Ba2Sr7 (space group P-31m) | r²SCAN | heat of formation 0.00 eV per atom
V2Rh5Pt (space group Amm2) | r²SCAN | heat of formation -0.45 eV per atom
BaSrSnSe4 (space group Ama2) | r²SCAN+rVV10 | heat of formation -1.57 eV per atom
Sc6Ag5Al (space group Cmmm) | r²SCAN | heat of formation -0.30 eV per atom